At the r²SCAN on HSE06 geometries level, substitutional Au on the Ga site in α-GaN (charge 0, spin 1, about Cs symmetry, nucleus: Ga with 4 N at 1.93 to 1.95 Å, 3.32 Å from the atom with the most spin, mean of 2 alike) (remark: the ground state is unsure; the sign means little, as η is near 1) shows a ⁶⁹Ga quadrupole coupling constant of 5.44 MHz.
According to DD-PBE0 on HSE06 geometries, substitutional Se on the O site in β-Ga2O3 [C2/m] (charge +1, spin 1/2, on the O site with 3 Ga at a mean 1.91 Å, about C1 symmetry, nucleus: Ga with 4 O at 1.82 to 1.88 Å, 2.99 Å from the atom with the most spin) (remark: this charge is never the stable one) has a ⁶⁹Ga quadrupole coupling constant of 16.6 MHz and a site spin magnetisation (Voronoi-cell integration) of -0.002 electrons.
At the PBEsol on HSE06 geometries level, substitutional Ga on the Sn site paired with substitutional N on the O site in rutile SnO2 (charge -1, spin 1/2, about C2v symmetry, nucleus: Ga with 5 O at 1.98 to 2.04 Å and 1 N at 2.03 Å, part of the defect, 2.03 Å from the atom with the most spin) (remark: the sign means little, as η is near 1) shows a ⁶⁹Ga quadrupole coupling constant of 16.7 MHz.
At the DD-PBE0 on HSE06 geometries level, substitutional Ga on the Ge site paired with substitutional Si on the Ge site in rutile GeO2 (charge +1, spin 1, about Cs symmetry, nucleus: Ga with 6 O at 1.87 to 2.10 Å, part of the defect, 2.1 Å from the atom with the most spin) shows a ⁶⁹Ga quadrupole coupling constant of 26.6 MHz and a site spin magnetisation (Voronoi-cell integration) of -0.011 electrons.
At the HSE06 level, substitutional Ga on the Zr site in monoclinic ZrO2 (charge +1, spin 1, about C1 symmetry, nucleus: Ga with 5 O at 1.89 to 2.13 Å, part of the defect, 2.13 Å from the atom with the most spin) (remark: a lower, rearranged state exists) shows a ⁶⁹Ga quadrupole coupling constant of 24.9 MHz, an EFG asymmetry parameter η of 0.84, a site spin magnetisation (Voronoi-cell integration) of -0.010 electrons, a net s-electron spin within the atom's projector augmented-wave sphere of -0.006 electrons, a spin-up minus spin-down p occupation in the atom's PAW sphere of -0.009 electrons and a d-orbital spin population in the atom's PAW sphere of 0.001 electrons.